Computed values

In₃Na₂Br₄Cl (space group C2/m); r2SCAN; mean bond length at the Br site for 6-fold coordination 3.195 angstrom; mean bond length at the Cl site for 6-fold coordination 3.049 angstrom
In₃Na₂Br₂Cl₃ (space group Cm); r2SCAN; mean bond length at the Br site for 6-fold coordination 3.120 angstrom; mean bond length at the Cl site for 6-fold coordination 3.110 angstrom